First-principles data

r2SCAN meta-GGA gives tetragonal Cr4Ni15Ga (P4/mmm) a modulus of rigidity (G) of 94.7 GPa, a Young's modulus of 245 GPa, a Poisson's ratio of 0.29, a D_calc of 8.75 g/cc, a B of 196 GPa and an A^U of 1.4.

r²SCAN+U gives triclinic Cs2Cu3CoF10 (P-1) an enthalpy of formation of -2.27 eV per atom.

r²SCAN+rVV10 predicts that monoclinic CuSnTe2 (P2/m) has a density of states at the Fermi energy including spin-orbit interaction of 0.27 per eV per atom.

r²SCAN+rVV10 predicts that monoclinic Ba6IrO2 (C2/c) has an elastic modulus c44 of 8.7 GPa, an elastic modulus c55 of 6.0 GPa, an elastic modulus c66 of 4.6 GPa, an elastic modulus c15 of -1.7 GPa, an elastic modulus c25 of -0.4 GPa and an elastic modulus c35 of -4.0 GPa.

r²SCAN+U shifted to the HSE06 gap gives hexagonal potassium nickel trichloride (P6_3cm) a direct absorption edge (α = 1 μm⁻¹) of 4.53 eV, a calculated energy difference ΔE (absorption onset minus band gap) of 0.06 eV, a direct absorption edge (α = 10 μm⁻¹) of 4.71 eV, a 589 nm absorption coefficient due to k-conserving transitions of 0.00 per μm and a η_max of an ideal 0.5 μm thick solar cell (direct transitions only) of 0.0 %.

r²SCAN shifted to the HSE06 gap with spin–orbit coupling predicts that triclinic Li6AsS5At (P1) has a n(589 nm) at 27° from the b axis of 2.14, a refractive index at 589 nm at 13° to the c axis of 2.15 and a refractive index for 589 nm light polarised at an angle of 29° to the a-axis of 2.16.

r²SCAN+rVV10 predicts that monoclinic Na2PuBr2Cl4 (C2/m) has an electron effective mass at 27° from c* of 14 m₀ and an electron m* (∥ b) of 37 m₀.

r2SCAN meta-GGA predicts that monoclinic Ag2SnF8 (C2/m) has a net magnetic moment μ of 0.00 Bohr magnetons per atom.